crystal  symmetry  system  method  result
Zr4TiZn  P4/mmm  -  r²SCAN+SOC  calculated band gap 0.00 eV
CaS2  I4/mcm  -  DFT-PBEsol  Debye temperature ΘD from the average sound velocity 445.4 K
TiAuAl  F-43m  -  PBEsol+SOC  calculated band gap 0.48 eV
CrB-type TaB  -  biaxially strained by +1.6% in the (001) plane, cell otherwise fixed  DFT (LDA)  density of states within about 0.2 eV of the Fermi energy 0.223 states/eV per atom; Fermi-surface average of vF 6.409 10⁵ m/s; strain-induced change in total energy 12.46 meV atom⁻¹; half-trace of the in-plane stress tensor (compression negative) 11.03 GPa
Zn3BN3  P4/mmm  -  DFT-HSE06  C11 295.8 GPa; C12 63.38 GPa; C13 80.48 GPa; C33 314.2 GPa; C44 24.19 GPa
HfZrNbN2  R3m  -  MS0  V/N 13.4 A^3/atom
Ga3AlNAs3  Pm  biaxially strained by +1% in the (001) plane, cell otherwise fixed  DFT-r2SCAN  average nearest-neighbor distance ⟨dNN⟩ 2.218 angstrom; minimum first-shell coordination distance d_min of As 2.371 angstrom; longest As–neighbour distance in the first coordination sphere 2.569 angstrom
Hg4SSeTe2  R3m  -  Stillinger-Weber (force field)  lowest zone-center optical phonon frequency (negative if imaginary) 28.40 1/cm